DFT results

| Compound | System | Method | Remark | Result |
|---|---|---|---|---|
| manganese at a Σ = 19 (331)[1-10] symmetrical tilt boundary in an fcc copper bicrystal | Cu-site substitution, d = 3.5 Å from the GB plane, GB area per solute 1.11 nm² | r²SCAN | this method missed its lab check | E_seg vs. substitutional solute in bulk Cu (E_seg < 0: segregation favored) 0.06 eV |
| aqueous-phase reaction of H2O with Si(SiH3)(OH)F-SiH3 (Si cluster model) that breaks the Si-Si bond | microsolvated by 3 additional waters, in pure water, associative channel | ωB97M-V/C-PCM//B3LYP-D4 | this method missed its lab check | G(reactant complex) − G(separated reactants) at 25 °C 16.5 kJ mol⁻¹; first transition-state Gibbs energy referenced to infinitely separated reactants (silicon–oxygen bond formation and 2 hydrogen transfers, 25 °C) 68.6 kJ mol⁻¹; free energy ΔG of the reaction intermediate referenced to infinitely separated reactants (adduct, 25 °C) 67.6 kJ mol⁻¹; Gibbs free energy of TS2 (Si–Si cleavage with 3 H transfers) relative to the separated reactants at 25 °C 90.5 kJ mol⁻¹; G(product complex) − G(separated reactants) at 25 °C -108.4 kJ mol⁻¹ |
| β-Si3N4(0001) with 6.0 NH2 and 6.0 NH per nm² | surface Si atom (bonded to 3 N, and to O of the adsorbate; 1.4 Å below the adsorbate-free surface's top heavy atom) beside reacted butanal (turned into C4H10NO (with NH2 from the slab, on Si)), coverage 0.67 per nm² | r²SCAN on r²SCAN+rVV10 geometries | other products may be lower | ground-state q_Bader(Si) 3.12 e; Bader charge of Si with the core hole (hole charge included) 3.17 e |
| Al(C2H5)3 on Al/Sc-terminated Al3Sc(111) with 6.9 preadsorbed Cl atoms/nm² | periodic surface cell of 1.16 square nanometres | RPBE//rev-vdW-DF2 | the same calculation in rev-vdW-DF2 missed its lab check on clean surfaces | adsorbate binding energy (negative = attractive) 0.35 eV |